Calculated properties

| Formula | Theory | Remark | Result |
|---|---|---|---|
| oxygen interstitial (O_i) in a-In-Ga-Zn-O with In:Ga:Zn = 1:2:1 | r2SCAN | a learned potential made the glass; not checked against measurements; it may sooner change its charge at most sites; a lower hop is often missed | standard deviation over sites of the lowest single-hop barrier (charge 0, the O-O bond passes to another pair of O) 0.25 eV |
| vacant O site in amorphous Sn–Zn oxide (Sn:Zn = 1:2) | HSE06 (relaxed in HSE06) | a learned potential made the glass; not checked against measurements | σ(Em,min) over sites, single vacancy hop, q = +2 0.35 eV |
| F interstitial defect in amorphous InGaZnO₄, cooling rate = 3 K/ps | HISS | a learned potential made the glass; not checked against measurements; a lower hop is often missed; one hop doesn't show how mobile it is | site-to-site standard deviation of the lowest single-hop migration barrier of F in charge state -1 0.41 eV |
| interstitial O in amorphous In-Ga-Zn oxide (In:Ga:Zn = 10:1:1) | r2SCAN | a learned potential made the glass; not checked against measurements; it may sooner change its charge at most sites; a lower hop is often missed | standard deviation over sites of the lowest single-hop barrier (charge -2, the spare oxide ion moves on) 0.31 eV; standard deviation over sites of the lowest single-hop barrier (charge 0, the O-O bond passes to another pair of O) 0.32 eV |
| hydrogen interstitial (H_i) in a-In-Ga-Sn-O with In:Ga:Sn = 4:1:1 | HISS | a learned potential made the glass; not checked against measurements; in r2SCAN it would probably ionise first at most sites | σ(Ea,min) over sites for a single metal-to-metal H hop, q = -1 0.44 eV |
| F_O defect in a-In-Ga-Zn-O with a cation ratio of In:Ga:Zn = 4:1:1 | HSE06 (relaxed in HSE06) | a learned potential made the glass; not checked against measurements; a lower hop is often missed; one hop doesn't show how mobile it is | site-to-site standard deviation of the lowest single-hop migration barrier of F in charge state +1 0.56 eV |
| vacant O site in amorphous In–Si oxide (In:Si = 5:1) | HSE06 (relaxed in HSE06) | a learned potential made the glass; not checked against measurements | σ(Em,min) over sites, single vacancy hop, q = +2 0.43 eV |
| hydrogen interstitial (H_i) in a-In-Ga-Sn-O with In:Ga:Sn = 1:1:1 | HSE06 | a learned potential made the glass; not checked against measurements; in r2SCAN it would probably ionise first at some sites | σ(Ea,min) over sites for a single metal-to-metal H hop, q = -1 0.26 eV |
| chlorine interstitial (Cl_i) in amorphous Ga-Zn oxide with Ga:Zn = 2:1 | r2SCAN | a learned potential made the glass; not checked against measurements; a lower hop is often missed; one hop doesn't show how mobile it is | site-to-site standard deviation of the lowest single-hop migration barrier of Cl in charge state -1 0.28 eV |
| Cl_O defect in a-In-Ga-Zn-O with a cation ratio of In:Ga:Zn = 1:4:1 | r2SCAN | a learned potential made the glass; not checked against measurements; a lower hop is often missed; one hop doesn't show how mobile it is | site-to-site standard deviation of the lowest single-hop migration barrier of Cl in charge state +1 0.34 eV |